First-principles data

[SevenNet-0 (machine-learned potential)] Zn3YSb3 (P6_3/mmc, #194): heat of formation = -0.33 eV per atom
[PBEsol] LaAg4Zn (Cmmm): heat of formation = -0.21 eV per atom